We ran r2SCAN on La6BiSe7 (No. 146) and found that its volume per atom is 27.9 Å³/atom.

When Cr3O5 (No. 2) is calculated with r2SCAN+U, the volume per atom is 10.7 Å³/atom.

When Mo2In8Ga (No. 123) is calculated with r2SCAN, the volume per atom is 24.3 Å³/atom.

We ran HSE06 on KNaCaSiS4 (No. 3) and found that its volume per atom is 24.2 Å³/atom.

When Mg3SiN (No. 221) is calculated with PBEsol, the volume per atom is 15.0 Å³/atom.

We ran r2SCAN+rVV10 on Ge5As5P24 (No. 2) and found that its volume per atom is 21.6 Å³/atom.

We ran r2SCAN+rVV10 on Cs2HfGe2O6 (R-3m) and found that its volume per atom is 16.2 Å³/atom.

When Pa2BeB10 (No. 65) is calculated with r2SCAN, the volume per atom is 9.4 Å³/atom.